Computed values

We ran PBEsol on r²SCAN geometries on a Ti dopant on a Ni site in NiSi2 (Fm-3m, no. 225) (remark: not checked against measurements) and found that its Ti impurity formation energy, referenced to bulk Ti and bulk Ni is 2.02 eV.
We ran PBEsol on HSE06 geometries on La on Zr's site next to N on O's site in monoclinic ZrO2 (P21/c) (charge -1, spin 1/2, on the O site with 4 Zr at a mean 2.21 Å, about C1 symmetry, nucleus: Zr with 6 O at 2.06 to 2.26 Å and 1 N at 2.28 Å, 2.28 Å from the atom with the most spin) (remark: this charge is never the stable one; the isotropic part is numerically unsure by about 3 MHz; the isotropic part lacks core polarization) and found that its ⁹¹Zr isotropic hyperfine coupling constant is 8.29 MHz.
When the cleavage of the Si–O bond by aqueous HF2⁻ in the SiF3-OSiH3 cluster model of SiO2 (1 M etchant, 2 more waters treated explicitly, associative channel) is calculated with ωB97M-V/SMD//B3LYP-D4 (remark: this method missed its lab check), the Eel(reactant complex) − Eel(separated reactants) is -21.8 kJ mol⁻¹, the relative electronic energy of the first intermediate (adduct, separated reactants = 0) is -82.2 kJ mol⁻¹, the ΔE(TS2) relative to separated reactants, Si-F bond formation with H transfer is -70.6 kJ mol⁻¹, the ΔE_elec of INT2 (adduct) vs. separated reactants is -87.4 kJ mol⁻¹, the TS3 electronic energy relative to the sum of the isolated reactant energies (2-fold H transfer) is -84.2 kJ mol⁻¹ and the electronic energy of INT3 (adduct) relative to the separated reactants is -115.2 kJ mol⁻¹.
We ran r²SCAN ΔSCF on r²SCAN+rVV10 geometries on an O atom (in C5H7CuO2; bonded to C and Cu) of the adsorbed product of the step Cu(acac)2 → Cu(acac)* + acac* on bare W(110) surface (surface coverage 0.88 nm⁻²) (remark: not checked against measurements; the product may have lower forms) and found that its work-function-corrected O 1s binding energy shift vs. O with 2 bonded H neighbours in H2O vapour (Φ of the adsorbate-free surface added) is -3.71 eV, its O 1s binding-energy shift excluding final-state relaxation, with the pre-adsorption surface work function added (reference: O bonded to 2 H in gas-phase H2O) is 1.39 eV and its final-state (FS) term of the O 1s CLS (ref. O bound to 2 H in H2O gas, adsorbate-free surface WF added) is -5.10 eV.
When an Os dopant on a Sn site in rutile SnO2 (charge +3, spin 1/2, about D2h symmetry) is calculated with PBEsol on HSE06 geometries, the summed spin population Σρ(O) is 0.38 electrons, the summed spin population Σρ(Os) is 0.54 electrons and the summed spin population Σρ(Sn) is 0.07 electrons.
When the etch step (*O)SiF3 + HF(g) + NH3(g) → *OH + NH3(g) + SiF4(g) (HF breaking the last Si-O back bond, with NH3 as the proton's relay; once the site has reacted with 1 HF) on α-quartz SiO2(0001) with 9.7 OH per nm², all in geminal Si(OH)2 pairs (1.44 nm^2 surface supercell) is calculated with ωB97M-V//r²SCAN+rVV10 with a CCSD(T) cluster correction (remark: r2SCAN+rVV10 missed its lab check on barriers; a barrierless path may exist; a lower path may exist), the Ea from an intermediate is 1.19 eV, the ETS relative to the separated reactants is -0.35 eV, the transition-state energy relative to the adsorbed products is 0.91 eV and the overall barrier including desorption (largest rise from any state to a later one) is 1.31 eV.
When the band of the symmetric Mo-Si stretch of SiH bonded to three Mo (one mode per cell) at the reacting site before the step SiH3* → SiH2* + H* (earlier: SiH4 dissociates at its bond to H) on pristine Mo(110) (supercell cross-section 1.1 nm²) is calculated with rev-vdW-DF2, the average length of the stretching bonds is 2.547 Å.
When a Ga atom (bonded to 4 O; 2.55 Å from the defect) at interstitial H (charge -1; as a hydroxyl; nearest metals Ga at 2.3 Å, Ga at 2.6 Å, In at 2.6 Å, In at 2.9 Å and Ga at 3.1 Å) in amorphous oxide of In and Ga in the atomic ratio 1:1 is calculated with LAK on r²SCAN geometries (remark: such values missed their lab check; a learned potential made the glass; metals trap two of the electrons, and in HSE06 such forms are almost never as stable as charge +1; includes a lasting rearrangement of the glass), the ⁷¹Ga quadrupole coupling constant (C_Q) is 14.1 MHz.
We ran r²SCAN on boron substituted on a Si site at the CSL interface between C54-type TiSi2(001) and bcc Ta(110) (substituting for Si 4.1 Å from the interface plane, one solute atom per 1.18 nm², matched at 6:15 surface cells, rotated by 10.7°, Ta strained by 1.6% and 0.2%, with a the shortest axis and c the longest) (remark: not checked against measurements; an idealized interface, with no sites tried inside the Ta; may depend strongly on the coverage; the solute relaxes over 1 Å off that site) and found that its E_seg relative to a substitutional site in bulk TiSi2 (negative if bound) is -1.14 eV.
When a lone Zr adatom on bare anatase TiO2(101) is calculated with transition-state theory on rev-vdW-DF2 with r²SCAN+rVV10's prefactor (remark: the same calculation in r2SCAN+rVV10 missed its lab check on barriers; the adatom is metastable, as it's lower once it enters or rearranges the surface), the hop frequency per pathway in the easiest direction at 25 °C is 1.7e-17 s⁻¹, the hop frequency per pathway in the easiest direction at 100 °C is 1.4e-11 s⁻¹, the hop frequency per pathway in the easiest direction at 250 °C is 7.7e-05 s⁻¹ and the hop frequency per pathway in the easiest direction at 400 °C is 0.43 s⁻¹.
We ran r²SCAN ΔSCF on r²SCAN+rVV10 geometries on a Ta atom (in C16H40N4Ta, which has no bond to the surface; bonded to 4 N) of reacted Ta(NtBu)(NEt2)3 (turned into C16H40N4Ta (with H from the slab, with no bond to the surface)) on Ru(0001) surface with a monolayer of hydrogen adsorbed at fcc hollow sites (surface coverage 0.63 nm⁻²) (remark: not checked against measurements; other products may be lower; a charge-transfer final state, so the main line may lie higher; less sure for a transition metal in a compound) and found that its core-level Ta 4f7/2 binding-energy shift (relative to Ta bonded to 4 N in gaseous Ta(NtBu)(NEt2)3, after adding the adsorbate-free surface's work function) is 1.07 eV and its final-state (screening) part of the Ta 4f7/2 shift (relative to Ta bonded to 4 N in gaseous Ta(NtBu)(NEt2)3, after adding the adsorbate-free surface's work function) is -1.39 eV.
When monoclinic HfO2, space group P21/c, doped with scandium (6.25% of cation sites) and containing 1.56% compensating oxygen vacancies (lattice-matched to the polar phase's (111) plane under +3% biaxial strain, own minimum-energy orientation, cation disorder from a single Hf30Sc2O63 SQS) is calculated with GGA-PBEsol (remark: not checked against measurements), the energy relative to the polar orthorhombic Pca2_1 film is -55.3 meV per formula unit.
When AlHF adsorbed on the Pt(111) surface is calculated with rev-vdW-DF2 (remark: some starts fell apart, so it may be short-lived), the shortest adsorbate-to-substrate Al–Pt bond distance is 2.51 Å, the Al–F bond distance in the adsorbate is 1.68 Å and the Al–H bond distance in the adsorbate is 1.59 Å.
We ran r²SCAN ΔSCF on r²SCAN+rVV10 geometries on a Cl atom (in Cl3Si; bonded to Si) of the adsorbed product of the step SiCl4 → SiCl3* + Cl* on bare Rh(111) (coverage 1.01 per nm²) (remark: not checked against measurements; the product may have lower forms) and found that its Cl 2p3/2 binding energy shift relative to Cl bonded to Si in gas-phase SiCl4 (work function of the adsorbate-free surface added) is -2.49 eV, its Cl 2p3/2 BE shift, initial-state part (adsorbate-free surface WF added, reference: Cl bonded to Si in gas-phase SiCl4) is -0.29 eV and its electronic relaxation part of the work-function-corrected chlorine 2p3/2 XPS shift vs. Cl attached to Si in SiCl4 vapour (Φ of the adsorbate-free surface added) is -2.20 eV.
We ran TASK on O_i point defect near the interface of a-HfO2 on a-Al2O3 (site in a-Al2O3 at 0.9 Å from interface no. 2, bound to 2 O in the +2 state and to 2 Al plus 2 Hf in the -2 state) (remark: one site in one model; one charge is only metastable; the glass itself may hold the carrier; the defect moves or rebonds away from this site; not converged with the cell's size; its depth differs with its charge; the same calculation in HSE06 missed its lab check) and found that its +2/0 trap level above the valence band edge of amorphous HfO2 is 0.27 eV and its +1/0 trap level above the valence band edge of amorphous HfO2 is 0.16 eV.
We ran HISS on H interstitial near the Si(111) interface with Si3N4 (5.4 Å deep in the amorphous Si3N4 measured from interface #1, number of bonds: 1 to N for charge +1 e, 1 to Si for charge -1 e) (remark: one site in one model; shallow levels aren't counted; its depth differs with its charge) and found that its energetically favored charge state with EF at the VBM of silicon is 1 e and its equilibrium charge state at EF = EC in Si is -1 e.
When Pt₁ on 3% biaxially strained (tensile) monolayer WSe2 is calculated with r²SCAN+rVV10 (remark: this method missed its lab check on metal adatoms), the energy of adsorption from the free atom (negative for stable adsorption) is -2.947 eV.
When a Ga vacancy near the interface of Al2O3 on Ga-terminated GaAs(001) (3.2 Å into the GaAs from interface 1, the upper cation-terminated (001) face of GaAs against Al2O3, at a site bonded to 4 As) is calculated with HISS (remark: one site in one model; a metastable level in HSE06; not converged with the cell's size; the same calculation in HSE06 missed its lab check), the (-2/-3) charge transition level above the VBM of GaAs is 0.96 eV.
We ran r²SCAN+rVV10 on silicon (111) surface, initially bare with a (2×2) adatom and rest-atom structure, with 2.6 × 10¹⁴ Cl atoms/cm² adsorbed (1.53 nm^2 surface supercell) (remark: a rebuilt layer, which a real surface needn't reach) and found that its Q_Bader (mean) of added Cl bound to 1 Si is -0.77 e and its d(Cl-Si), mean for added Cl bonded to 1 Si is 2.076 Å.
We ran r²SCAN ΔSCF on r²SCAN+rVV10 geometries on an F atom (bonded to B) of intact adsorbed BF3 on pristine monoclinic HfO2(-111) (surface coverage 0.76 nm⁻²) (remark: its lab check passed, but had no case like this) and found that its F 1s core ionization energy (relative to the vacuum level of the surface with no adsorbate, calibrated using one experimental peak) is 691.29 eV.
We ran rev-vdW-DF2 on an ordered monolayer of the thiol C12H10S (R-SH → RS* + ½ H2, R = biphenyl-4-yl) on clean cobalt (0001) surface (coverage 4.76 molecules nm⁻², 2 per surface cell) and found that its avg. no. of bonds to substrate is 3 per molecule and its mean S_ads–Co_surf bond length is 2.21 Å.
When the pre-reaction complex of the gas-phase protolysis GaF3 + CH3CH(CH3)OH → Ga(CH3CH(CH3)O)F2 + HF (multiplicity = 1) is calculated with ωB97X-D3(BJ), the length of the Ga–F bond that is cleaved in the reaction is 1.76 Å, the Mayer bond order (MBO) of the Ga–F bond cleaved during the reaction is 0.97, the length of the H–O bond that is cleaved in the reaction is 0.97 Å, the Mayer bond order (MBO) of the H–O bond cleaved during the reaction is 0.94, the d(Ga–O) for the bond formed by the reaction is 2.00 Å and the bond order (Mayer) of the Ga–O bond formed on going from reactants to products is 0.48.
When a P interstitial in Al2Pt (Fm-3m, no. 225) (energetically preferred kick-out site, P on the Pt site with the Pt atom pushed off-lattice, P coordinated by 8 Al, P2 molecule as P source) is calculated with r²SCAN+rVV10 on rescaled r²SCAN geometries (remark: not checked against measurements; the lowest interstitial has a host atom off its site, which may take a high barrier to reach; in the undisturbed crystal it would dissolve less, bind to vacancies much more strongly and perhaps move faster), the solution energy E_sol excluding zero-point energy is -1.16 eV and the energy of dissolution (r2SCAN ZPVE included) is -1.14 eV.
When the SiH3CH3 adsorbate on the Co/Si-terminated CoSi2(110) facet is calculated with rev-vdW-DF2 (remark: some starts fell apart, so it may be short-lived), the adsorption zero-point energy difference, adsorbed minus free state is 0.01 eV, the net Bader charge of the adsorbate is -0.03 e, the work-function difference between the surface with and without the adsorbate, one adsorbate per 1.21 nm² is -0.17 eV and the highest harmonic vibrational frequency of the adsorbate is 3024 cm-1.